DFT results

compound  space group  theory  bandgap calculated using HSE06 with SOC [eV]
thallium lead selenide TlPbSe2  Pmmn  HSE06 with spin-orbit coupling  0.00